Q: What does DFT (PBEsol) give for Y6CoO12 in R-3 (on the lattice of Sc6CoO12)?
A: The softest optical mode frequency at q = 0 (negative if unstable) is 119.7 cm-1.